Calculated properties

DFT (r2SCAN) gives B2 cobalt aluminide (No. 221) a crystallographic density D_x of 6.27 g cm⁻³, a decomposition energy (negative if stable) of -98 meV/atom, a cohesion energy of 4.70 eV per atom and a density of states at the Fermi energy of 0.18 per eV per atom. When CoAl (Pm-3m) is measured, the density is 6.14 g/cm³ (B2, from lattice parameters).

DFT (r2SCAN) gives ScTi2C3 (No. 139) a crystallographic density D_x of 4.48 g cm⁻³, a decomposition energy (negative if stable) of 144 meV/atom, a cohesion energy of 6.75 eV per atom and a density of states at the Fermi energy of 0.32 per eV per atom.

r2SCAN+rVV10 gives Ti3CN (No. 160) a crystallographic density D_x of 4.90 g cm⁻³, a decomposition energy (negative if stable) of 55 meV/atom, a cohesion energy of 6.76 eV per atom and a density of states at the Fermi energy of 0.45 per eV per atom.

r2SCAN+U gives La3CuO6 (No. 10) a crystallographic density D_x of 6.43 g cm⁻³ and a decomposition energy (negative if stable) of 8 meV/atom.

DFT (r2SCAN) gives CdIn2GeN4 (No. 121) a crystallographic density D_x of 6.83 g cm⁻³, a decomposition energy (negative if stable) of 16 meV/atom and a cohesion energy of 3.70 eV per atom.

r2SCAN+U predicts that CuTaO3 (C2/m) has a crystallographic density D_x of 7.06 g cm⁻³ and a decomposition energy (negative if stable) of 29 meV/atom.

DFT (r2SCAN) predicts that Na4TeO5 (No. 2) has a crystallographic density D_x of 4.13 g cm⁻³, a decomposition energy (negative if stable) of -83 meV/atom and a cohesion energy of 3.79 eV per atom.

DFT (r2SCAN) predicts that YCuIn (No. 189) has a crystallographic density D_x of 7.07 g cm⁻³, a decomposition energy (negative if stable) of -37 meV/atom, a cohesion energy of 3.97 eV per atom and a density of states at the Fermi energy of 0.37 per eV per atom.